According to DFT-PBEsol, tetragonal CuBSeS [P-4, tetragonal] (superlattice period 2 + 2) has a ΔEf of -0.27 eV atom⁻¹.

According to rSCAN, tetragonal BeAl2Te4 [I-4, tetragonal] (remark: doubtful: it includes the strain energy of another functional's geometry) has a ΔEf of -0.54 eV atom⁻¹.

At the DFT-PBEsol level, tetragonal TiCrMn [I4mm, tetragonal] shows a ΔEf of -0.16 eV atom⁻¹.

According to DFT-PBEsol, Ba2CrWNi2As4 [C222] (2 + 2 superlattice) has a ΔEf of -0.56 eV atom⁻¹.